Calculated properties

PrSnH in Cmcm; r2SCAN; density: 7.06 g/cm³; energy above competing phases: -32 meV/atom; states at Fermi level: 0.22 per eV per atom
AgCd2AlS4 in I-42m; r²SCAN+rVV10; density: 4.41 g/cm³; energy above competing phases: 0 meV/atom; cohesive energy: 3.58 eV/atom
LiPbF3 in R3c; r2SCAN; density: 7.34 g/cm³; energy above competing phases: 10 meV/atom; cohesive energy: 4.20 eV/atom
K2TcN3 in Cmcm; r2SCAN; density: 3.02 g/cm³; cohesive energy: 4.04 eV/atom
Mg6CdIn in P-6m2; r2SCAN; density: 3.55 g/cm³; energy above competing phases: 0 meV/atom; cohesive energy: 1.81 eV/atom; states at Fermi level: 0.34 per eV per atom
Ba2InSbTe5 in Pnma; r2SCAN; density: 5.53 g/cm³; energy above competing phases: 18 meV/atom; cohesive energy: 3.38 eV/atom; vs experimental value: Ba2InSbTe5 (orthorhombic): density 6 g/cm³ (153 K, calculated from X-ray cell)
Lu2Cu3Ga5 in P-4m2; r2SCAN; density: 8.83 g/cm³; energy above competing phases: 30 meV/atom; cohesive energy: 3.88 eV/atom; states at Fermi level: 0.31 per eV per atom
Li5BaAg2 in Immm; r²SCAN+rVV10; density: 3.39 g/cm³; energy above competing phases: 27 meV/atom; cohesive energy: 2.16 eV/atom; states at Fermi level: 0.46 per eV per atom